DFT results

Task: estimate the PBEsol on r2SCAN geometries result for Re on Al's site in ScAl (Pm-3m) (rich limits set by the pure elements or spontaneous vacancies, ignoring other compounds) (remark: not checked against measurements).
Answer: dissolution energy of Re from bulk Re (Sc-rich) -0.96 eV and dissolution energy of Re from bulk Re (Al-rich) -0.03 eV